Calculated properties

2×1 reconstruction of the clean Si(001) surface, reaction PH2C(CH3)3(g) → PH2* + C(CH3)3* (dissociative adsorption; the two halves go to the two atoms of one dimer) at whichever two nearby dimer atoms give the lowest path (bare Si and bare Si), in-plane supercell area 2.36 nm² by r2SCAN+rVV10 => ZPE(adsorbed state before reaction) − ZPE(separated reactants) 0.04 eV, zero-point correction to ΔE_rxn, from the separated reactants to the product 0.00 eV
anatase TiO2 supercell of 16 formula units with 2 Ti replaced by Er and 1 O vacancy, space group P1, fully optimized lattice, most stable atomic arrangement found, axes referred to ideal anatase with a ≤ b by r2SCAN+rVV10 (remark: not checked against measurements; the anatase cell is probably only metastable; functionals disagree on whether it's polar; includes local shifts around the defects) => avg. Ti polar shift ∥ a 0.014 angstrom, mean Ti polar displacement along the b axis 0.006 angstrom, average polar shift of Ti in the c direction 0.008 angstrom